Computed values

a free-standing (001) film of 3 cation layers cut from tetragonal (P42/nmc) ZrO2, indexed on a 3.6 × 3.6 × 5.2 Å cell, bare | HSE06 on r²SCAN+rVV10 geometries (remark: not checked against measurements; the k-mesh can miss a band edge) | electron affinity (from the bulk band edge, mean of both faces) 2.92 eV
AlMe2Cl adsorbed on bare tetragonal W2N(001), of the β-Mo2N type, molecularly adsorbed at 0.68 per nm² | rev-vdW-DF2 (remark: the same calculation in r2SCAN+rVV10 missed its lab check; counts from the monomer, though the vapour can be largely dimers; the surface is metastable, as it has a lower form) | adsorption energy (negative if bound) -2.78 eV
gas-phase dissociative ionization e⁻ + Si(OH)(OtBu)2 → Si(OtBu)2 + OH⁺ + 2 e⁻ | r²SCAN-D4//ωB97X-D3(BJ) (remark: not checked against measurements) | thermochemical threshold energy at 0 K 16.63 eV
non-crystalline In-Zn oxide of metal composition In:Zn = 1:1, In atom (bonded to 5 O; 2.74 Å from the defect) at an O vacancy holding two H (charge 0; as two H on metals; the missing O was bonded to 3 In and 1 Zn; nearest metals Zn at 1.9 Å, In at 2.1 Å, In at 2.2 Å, In at 2.7 Å and Zn at 3.2 Å) | HSE06 on r²SCAN geometries (remark: such values missed their lab check, which had only other elements; a learned potential made the glass) | quadrupole coupling C_Q of ¹¹⁵In -330 MHz
wurtzite GaN (space group P63mc), interstitial O, net spin 1 μB at charge -1 and 0 μB at charge -2, in a metastable form at charge -2 | DD-r²SCAN + one-dimensional multiphonon theory with HSE06 coupling (remark: one charge is never the lowest (negative U); from an extrapolated curve; other routes probably dominate; depends on where the coupling is taken; such values missed their lab check badly, and real capture can be far faster) | direct multiphonon capture cross-section at 300 K (hole capture at charge -2) 1.2e-21 cm²
amorphous InGaZnO4 with a low mass density of 5.24 g cm⁻³, Zn atom (bonded to 4 O; 3.70 Å from the defect) at interstitial H (charge -1; as H on metal; nearest metals Zn at 1.7 Å, Zn at 1.8 Å, In at 3.1 Å, In at 3.4 Å and Zn at 3.7 Å) | r2SCAN (remark: such values missed their lab check; a learned potential made the glass; the structure isn't a minimum in HSE06; usually not the lowest form at this charge; includes a lasting rearrangement of the glass) | quadrupole coupling C_Q of ⁶⁷Zn 26.2 MHz | field-gradient asymmetry η 0.39
elementary step SiCl2I* + * → SiCl2* + I* on C54-TiSi2(111) with Si termination | rev-vdW-DF2 (remark: not checked against measurements) | reaction energy (each species adsorbed separately) -0.16 eV
the transition state of the gas-phase reaction RuCp2 + Si(OH)3(Si(OH)3) → Ru(Si(OH)3)Cp + Si(OH)3(cyclo[CHCHCHCHCH]), singlet path, step 1 of 2; second reactant: a molecular model of an oxygen vacancy, which is an Si-Si bond; surface modeled: silica | ωB97X-D3(BJ) | Ru-C distance (bond that the reaction breaks) 2.16 Å | Ru-C Mayer bond order (bond that the reaction breaks) 1.80 | Si-Si distance (bond that the reaction breaks) 2.48 Å | Si-Si Mayer bond order (bond that the reaction breaks) 0.64 | Ru-Si distance (bond that the reaction forms) 2.78 Å | Ru-Si Mayer bond order (bond that the reaction forms) 0.37
[Sn(H2O)5]²⁺ + C3H3N2⁻ = [Sn(C3H4N2)(OH)(H2O)2]⁺ + 2 H2O (aqueous), ligand, in any protonation state: pyrazole | DLPNO-CCSD(T)/CBS//B3LYP-D4 plus ωB97M-V/SMD solvation with no outer waters (remark: the same calculation in ωB97M-V/SMD missed its lab check; the method's mean absolute error on like measurements is 9.5 log units) | log10 of the binding constant at 25 °C 23.8
gas-phase dissociative ionization e⁻ + SnMeBr3 → SnBr3⁺ + CH3 + 2 e⁻ | B2GP-PLYP-D3(BJ)//ωB97X-D3(BJ) (remark: not checked against measurements) | thermochemical threshold energy at 0 K 10.94 eV
gaseous AsH2(NEtMe), name: (ethylmethylamino)arsine | ωB97M-V//ωB97X-D3(BJ) (remark: the ion is at best metastable) | change in the cation's energy on relaxing from the neutral's geometry -0.65 eV
amorphous In2O3, O atom (bonded to 3 In; 3.37 Å from the defect) at an O vacancy holding one H (charge +1; as H on metal; the missing O was bonded to 4 In; nearest metals In at 2.2 Å, In at 2.2 Å, In at 2.4 Å, In at 2.6 Å and In at 3.6 Å) | LAK on r²SCAN geometries (remark: such values missed their lab check; a learned potential made the glass; includes a lasting rearrangement of the glass) | quadrupole coupling C_Q of ¹⁷O 2.84 MHz
cristobalite-like GeSe2 (space group I-42d), aluminum interstitial defect (Al_i) | HSE06 (remark: this charge state isn't settled) | distance from the Al atom to its nearest neighbour, Se (charge -3) 2.30 Å
nitrided SiO2 on (001) silicon, Si atom (bonded to 1 H at 1.49 Å and 3 Si at 2.33 to 2.36 Å; 0.6 Å into the Si from the interface) in a stack | PBEsol ΔSCF on HSE06 geometries (remark: atoms' shifts narrowly missed their lab check; one small model of the interface; the frozen core made Si's shifts 12% too large in test molecules) | core-level Si 2p binding-energy shift (relative to the mean line inside the Si) 0.11 eV | initial-state part of the Si 2p shift (relative to the mean line inside the Si) -0.27 eV | final-state (screening) part of the Si 2p shift (relative to the mean line inside the Si) 0.38 eV
rutile GeO2 (space group P4_2/mnm), N_i migration, path: the lowest for long-range travel, charge +1 | PBEsol (remark: not checked against measurements) | lowest principal value of the saddle's elastic dipole less the ground state's orientation average (positive if it expands the crystal) -14.5 eV | middle principal value of the saddle's elastic dipole less the ground state's orientation average (positive if it expands the crystal) -3.5 eV | highest principal value of the saddle's elastic dipole less the ground state's orientation average (positive if it expands the crystal) 16.2 eV
Si(111) with one H bonded to every outermost Si atom, etch step (*Si)SiF3 + HCl(g) → *SiH + SiClF3(g) (HCl breaking the last Si-Si back bond; once the site has reacted with 2 HF), surface unit cell of 1.15 nm² | ωB97M-V//r²SCAN+rVV10 (remark: not checked against measurements) | adsorption energy before reaction (negative if bound) -0.20 eV | reaction energy (from the separated reactants to the separated products, at the best site found) -1.16 eV
NiCp2 adsorbed on Ru(0001), with a full layer of H in fcc hollows, molecularly adsorbed at 0.99 per nm² | r²SCAN+rVV10 | shortest nonbonded distance from adsorbate C to surface Ru 3.53 Å | largest change in Ni-C bond length on adsorption -0.023 Å
180° domain boundary on (10-10) in wurtzite SiC, zigzag IDB*, +2% biaxial strain in the c-plane | HSE06 on r²SCAN+rVV10 geometries (remark: not checked against measurements) | wall energy 436.2 mJ/m² | barrier for the whole wall to move one step 934.7 mJ/m²
electron-impact ion-pair formation from gas-phase COCl2 giving CCl2⁺ and O⁻ | B2GP-PLYP-D3(BJ)//ωB97X-D3(BJ) (remark: not checked against measurements) | thermochemical threshold energy at 0 K 14.83 eV
amorphous Al2O3 with 7.2 OH groups/nm², C atom (bonded to 3 H and N; C-N 1.48 Å; one of 7 alike) of intact adsorbed Mo(NMe2)4, at a coverage of 0.90/nm² | HSE06 ΔSCF on r²SCAN+rVV10 geometries (remark: its lab check passed, but had no case like this; one small patch, and a learned potential made the glass; the surface is metastable, as it has a lower form; at best metastable, as a reacted form is lower) | core-level C 1s binding energy (from the vacuum level of the adsorbate-free surface, calibrated to one measured line) 290.77 eV
H-substituted ZnO (P63mc, O-site dopant fraction 6.25%, dopant concentration 2.6×10²¹ cm⁻³), periodically repeated neutral impurity with 3m point symmetry, at the pure host's r2SCAN lattice constants, SOC not included | r2SCAN (remark: the same calculation in HSE06 missed its lab check; another form is close in energy, and other methods may prefer it; the mass is rough, as the band is strongly mixed) | optical effective mass of the electrons 1.14 m_e | unscreened plasma energy 1.79 eV
the gas-phase ligand exchange Al(CH3)2Cl + SiH3N(CH3)2 → Al(N(CH3)2)(CH3)2 + SiH3Cl | collision-limit rate theory on PBE0-D3(BJ)//ωB97X-D3(BJ) (remark: not checked against measurements; no saddle was found, and the real rate may be far lower) | log10 of an upper bound on the rate constant in cm³ molecule⁻¹ s⁻¹ (100 °C, high-pressure limit) -15.6 | log10 of an upper bound on the rate constant in cm³ molecule⁻¹ s⁻¹ (200 °C, high-pressure limit) -14.5 | log10 of an upper bound on the rate constant in cm³ molecule⁻¹ s⁻¹ (300 °C, high-pressure limit) -13.8 | log10 of an upper bound on the rate constant in cm³ molecule⁻¹ s⁻¹ (400 °C, high-pressure limit) -13.3
Os (space group P6_3/mmc), isolated 1.9 nm thick (10-10) slab, 16 atomic planes, both surfaces ending in Os 0.79 Å above the adjacent plane as cut | PBEsol + non-self-consistent spin-orbit coupling on rescaled r²SCAN geometries (remark: functionals differ widely on its moments) | density of states at the Fermi level 0.848 states/(eV atom)
BuSH adsorbed on bare Rh(111), molecularly adsorbed at 1.01 per nm² | r²SCAN+rVV10 (remark: at best metastable, as a reacted form is lower in r2SCAN+rVV10) | deformation energy of the surface 0.16 eV | deformation energy of the adsorbate 0.13 eV | interaction energy of the deformed adsorbate and surface -2.28 eV | nonlocal dispersion term of the adsorption energy -0.62 eV
amorphous In-Ga-Zn-O (In:Ga:Zn = 1:3:2), O atom (bonded to 2 Ga and 1 Zn; 3.30 Å from the defect) at interstitial H (charge -1; as a hydroxyl; nearest metals Ga at 2.4 Å, Ga at 2.4 Å, In at 2.6 Å, In at 2.6 Å and Ga at 3.0 Å) | HSE06 on r²SCAN geometries (remark: such values missed their lab check; a learned potential made the glass; it may ionize in a larger cell; metals trap two of the electrons, and in HSE06 such forms are almost never as stable as charge +1) | quadrupole coupling C_Q of ¹⁷O 4.18 MHz
periodic bulk crystal of NiCl2 (space group R-3m), etch reaction NiCl2(s) + 2 PF3(g) → NiCl2(PF3)2(g) | r²SCAN+rVV10 | overall reaction energy per atom removed 0.64 eV
bond scission of adsorbed CH3C(C)CH2 that gives CH2CC* and CH3* on the Al-terminated (100) surface of RuAl | harmonic transition-state theory on rev-vdW-DF2 (remark: this method missed its lab check on barriers; a stray imaginary mode, so a lower structure may lie near) | log10 of the forward rate constant in s⁻¹ (200 °C) -1.1 | log10 of the forward rate constant in s⁻¹ (300 °C) 1.4 | log10 of the forward rate constant in s⁻¹ (400 °C) 3.2 | log10 of the backward rate constant in s⁻¹ (300 °C, per site at unit coverages) 3.0
electron-impact ion-pair formation from gas-phase RuCl(CO) giving Ru(CO)⁺ and Cl⁻ | ωB97M-V//ωB97X-D3(BJ) (remark: not checked against measurements; a ground state's spin is unsure) | thermochemical threshold energy at 0 K 7.38 eV
Al-doped rutile TiO2 with 2 Al replacing Ti and 1 O vacancy per 16 formula units, lowest arrangement found, (101) film strained 50% of the way to the lattice of IrO2, space group Cm, the ideal rutile cell's axes, single domain at 0 K and fixed strain | LDA (remark: the same calculation in r2SCAN+rVV10 missed its lab check; the rutile cell can't hold a distortion that may lower it; functionals give different space groups; for one orientation of the dopants; the cell is polar, so this may be a frozen ferroelectric's response; undoped rutile TiO2 comes out much too soft) | permittivity between fields of ±1 MV/cm (normal to the film) 171 | polarization induced by 1 MV/cm (normal to the film, in the stiffer sense) 14.85 μC/cm² | energy density stored at 1 MV/cm (normal to the film, in the stiffer sense) 6.01 J/cm³
substitutionally doped 2H-MoSe2 (P63/mmc, V on Mo, site fraction 12.5%, N_V = 2.0×10²¹ cm⁻³), layered crystal in bulk form, neutral dopant superlattice, r2SCAN+rVV10 cell parameters of the undoped host, SOC excluded | TASK on r²SCAN+rVV10 geometries (remark: not checked against measurements) | energy of the conduction valley at 0.25 of the way from K to H relative to the band edge (undoped host) 0.032 eV | change on doping in the energy of the conduction valley at 0.25 of the way from K to H relative to the band edge -0.043 eV | depth of the valence valley at K below the valence band edge (undoped host) 0.330 eV | change on doping in the depth of the valence valley at K below the valence band edge 0.090 eV
Pca21-phase HfO2 doped with 3.12% Al and 3.12% Gd (cation-site basis) and containing 1.56% compensating O vacancies (O-site basis), 0 GPa, one Hf30AlGdO63 quasirandom supercell, lowest of the unconstrained ferroelectric switching paths found, 32 formula units | HSE06 on r²SCAN+rVV10 geometries (remark: 4f levels left out) | computed band gap (at the transition state) 5.86 eV
C (space group Fd-3m), La on C's site, charge -1, no free-carrier scattering, 1e20 defects/cm³ | PBEsol (partly with r²SCAN force constants) + T-matrix and Boltzmann transport (remark: the same calculation in r2SCAN missed its lab check on dopants that give free carriers; from a small supercell, whose images affect the defect strongly) | lattice thermal conductivity at 200 K 450 W/(m K) | lattice thermal conductivity at 400 K 367 W/(m K) | lattice thermal conductivity at 600 K 338 W/(m K)